First-principles data

Task: estimate the LAK on r²SCAN geometries result for an O atom (bonded to 3 In and 1 Zn; to 3 In without the defect; 2.91 Å from the defect) at an O vacancy (charge 0; the missing O was bonded to 1 In, 1 Ga and 1 Zn; nearest metals Zn at 2.2 Å, In at 2.2 Å, Ga at 2.6 Å, Zn at 3.2 Å and Zn at 3.3 Å) in low-density amorphous structure of InGaZnO$_{4}$ at 5.53 grams per cubic centimetre (remark: such values missed their lab check; a learned potential made the glass; it may ionize in a larger cell).
Answer: ¹⁷O quadrupole coupling constant (C_Q) 2.92 MHz

Q: What does DFT (PBEsol) give for the band of the bend of OH bonded to Hf (mixed with the torsion of OH bonded to Hf; 2 modes per cell) at the reacting site before the step Mo(CO)6 → Mo(CO)5* + CO on hydroxylated monoclinic HfO$_{2}$($\bar{1}$11) with terminal and bridging OH densities of 2.3 and 2.3 nm⁻² respectively (lateral cell size 1.3 nm²) (remark: such values missed their lab check in r2SCAN+rVV10; less sure, as it couples to atoms that were held)?
A: The intensity-weighted ⟨ν̃_harm⟩ is 706 cm⁻¹.

Q: What does r²SCAN+rVV10 give for (benzene)(1,3-cyclohexadiene)ruthenium adsorbed on dried amorphous SiO2, with strained, exposed Si and 1.4 free OH per nm² (coverage 0.69 per nm², intact) (remark: one small patch, and a learned potential made the glass; the surface is metastable, as it has a lower form)?
A: The distortion energy of the surface on adsorption is 1.73 eV, the adsorbate preparation energy is 2.11 eV, the interaction energy between the distorted adsorbate and distorted surface is -4.92 eV and the ΔE$_{c}$,nl on adsorption (nonlocal dispersion term) is -0.51 eV.

Task: estimate the hybrid DFT (HSE06) result for Li on Ga's site in beta-Ga2O3 [C2/m] (tetrahedral Ga site, charge -2).
Answer: nearest-neighbor Li–O distance (2 O atoms) 1.88 Å, spring constant along the Li–O axis for each of the 2 nearest O atoms 2.9 eV/Å², distance between Li and its 3rd closest O neighbor 1.91 Å, Li–O stretching force constant for the 3rd nearest O atom 2.4 eV/Å², interatomic distance r(Li–O) to the 4th closest O atom 1.97 Å and k$_{stretch}$(Li–O) for the 4th nearest O 1.3 eV/Å²

Task: estimate the scalar-relativistic CCSD(T) result for the sodium–lead neutral-atom pair in isolation (lowest-energy state found, classical scattering from the repulsive branch, as a function of c.m. collision energy) (remark: not checked against measurements).
Answer: diffusion cross section at 100 eV 3.97 Å², diffusion cross section at 300 eV 2.41 Å², diffusion cross section at 1000 eV 1.22 Å² and diffusion cross section at 3000 eV 0.606 Å²

Task: estimate the optB88-vdW//rev-vdW-DF2 result for the reaction CH3C(CH3)NH* → CH3C(CH3)N* + H* on Al-terminated Al3Ta(110) (remark: not checked against measurements).
Answer: reaction energy relative to isolated adsorbed species, without coadsorbate interactions -0.25 eV

Q: What does HSE06-D3(BJ)//r²SCAN+rVV10 give for HfCl4 adsorbed on a full inhibitor layer of bis(dimethylamino)dimethylsilane (bound by SiMe2(NMe2)2 + 2 H* → SiC4H13N* + C2H7N; 2.0 per nm²) on amorphous WO$_{3}$ with 4.1 OH/nm² (model of the native oxide on W) (lateral cell area: 1.46 nm²) (remark: not checked against measurements; one patch of a glass that a learned potential made; other bonds change too)?
A: The molecular adsorption energy (negative if bound) is -1.39 eV.

Task: estimate the r²SCAN+rVV10 result for In- and Nb-codoped o-ZrO$_{2}$ (Pca2₁), In at 12.5% and Nb at 12.5% of the cation sublattice (fully relaxed, single Zr$_{24}$In$_{4}$Nb$_{4}$O$_{64}$ SQS).
Answer: mean In charge state from Bader partitioning, positive for electron loss 2.03 e, mean Zr charge state from Bader partitioning, positive for electron loss 2.69 e, mean Nb charge state from Bader partitioning, positive for electron loss 2.88 e and mean O charge state from Bader partitioning, positive for electron loss -1.32 e

Q: What does scalar-relativistic r²SCAN give for the magnesium–strontium neutral-atom pair in isolation (lowest electronic state identified)?
A: The HOMO eigenvalue at an interatomic distance of 0.2 Å is -4.86 eV, the HOMO eigenvalue at an interatomic distance of 0.25 Å is -4.94 eV, the HOMO eigenvalue at an interatomic distance of 0.3 Å is -4.45 eV, the HOMO eigenvalue at an interatomic distance of 0.35 Å is -3.96 eV, the HOMO eigenvalue at an interatomic distance of 0.4 Å is -3.73 eV and the HOMO eigenvalue at an interatomic distance of 0.45 Å is -3.43 eV.

Q: What does r²SCAN+rVV10 give for a V atom occupying the Hf lattice site in an unsupported 1T-HfS$_{2}$ monolayer (remark: the carrier is lower when delocalised; one charge is never the lowest in HSE06 (negative U); such values missed their lab check)?
A: The (+/2+) level relative to the valence band maximum is -0.86 eV, the (+/2+) level's depth below the conduction band minimum is 2.48 eV and the Fermi-level position of the +2/+1 charge-state transition, with the vacuum level as zero is -7.56 eV.

Task: estimate the r²SCAN-D4//ωB97X-D3(BJ) result for the gas-phase dissociative ionization e⁻ + GeF2Br → GeF2⁺ + Br + 2 e⁻ (remark: not checked against measurements).
Answer: thermodynamic threshold energy at 0 K 12.72 eV

Task: estimate the PBE0-D3(BJ) result for the gas-phase reaction Mo(NEt2)6 → Mo(NHEt)(NEt2)5 + C2H4 (remark: a species has a lower, rearranged form).
Answer: imaginary frequency of the transition state (absolute value) 1869 cm⁻¹, r‡(C···H), breaking 1.625 Å, r‡(N···C), breaking 1.526 Å and R$_{TS}$(N-H) for bond formation 1.173 Å